DFT results

r2SCAN+D3(BJ) run on aragonite calcium carbonate (0 0 1), 15.9 Å film finished: conduction band minimum below the vacuum level = 0.47 eV
GGA-PBEsol run on cubic Ba₂AuP (1 1 0) (space group #225), 8.3 Å film finished: conduction band minimum below the vacuum level = 2.69 eV
WC run on orthorhombic dibarium silicide (Ba₂Si) (space group #62), (0 1 0) surface, 7.9 Å film finished: conduction band minimum below the vacuum level = 0.86 eV
LDA run on monoclinic Cd₆SSe₄Te (1 0 0) (space group #5), 19.4 Å film finished: conduction band minimum below the vacuum level = 4.86 eV